Simulation summary

| crystal | space group | system | functional | remark | result | lab value |
|---|---|---|---|---|---|---|
| Pb3Si3P8 | P-6 | - | PET-OMat-S (machine-learned potential) | - | formation enthalpy 0.31 eV/atom | - |
| Zr$_{10}$SiAsSb$_6$ | P$\bar{3}$1m, #162 | - | r2SCAN | - | volume per atom 21.1 Å^3/atom | - |
| Ge$_3$C | P$\bar{4}$m2, #115 | - | PBE | - | elastic stiffness constant C$_{44}$ 78.61 GPa; isotropic Poisson ratio (VRH) 0.232; Vickers hardness (empirical model) 9.047 GPa; longitudinal acoustic velocity (polycrystalline average) 5.627 km/s; polycrystalline shear wave velocity 3.323 km/s; Debye temperature Θ$_D$ from the average sound velocity 421.5 K | - |
| ordered Sc$_{0.5}$In$_{0.5}$N | C2/m, #12 | (001) biaxial strain, ε = +1% | PBEsol | - | total energy per atom referenced to zero strain 2.849 meV atom⁻¹; average in-plane stress (tensile positive) 3.994 GPa | - |
| hexagonal diamond (C) | - | under 4 GPa | PBEsol | - | hole effective mass m$_h$* harmonically averaged over directions 0.453 m_0 | C (diamond, Fd-3m) at ambient pressure: hole mass = 1.1 m_e (300 K) |
| PbHgTe$_2$ | R$\bar{3}$m, #166 | under 4 GPa | r2SCAN | - | volume change -7.042 % | - |
| BaAl2ZrO6 | R32 | - | PBE | - | electron band mass 0.88 m_0 | - |
| GeSi$_5$C$_6$ | P3m1, #156 | (0001) biaxial strain, ε = -3% | PBE | - | total energy per atom referenced to zero strain 36.12 meV atom⁻¹; average in-plane stress (tensile positive) -18.95 GPa | - |
| Nb$_3$ZrCN$_3$ | Pm, #6 | (001) biaxial strain, ε = -2.4% | PBEsol | - | volume per atom 10.5 Å^3/atom | - |
| HfMoO$_5$ | Pm, #6 | - | r2SCAN | doubtful | electron band mass 0.78 m_0 | - |
| trigonal Te | P3$_1$21, #152 | under uniaxial strain of +0.75% in the [11$\bar{2}$0] direction | r²SCAN+D3(BJ) | - | calculated energy band gap 0.33 eV | unstrained Te (hexagonal, P3121): band gap = 0.33 eV |
| Ba$_2$HfMnO$_6$ | P4/mmm, #123 | - | PBE+U | - | volume per atom 13.8 Å^3/atom | - |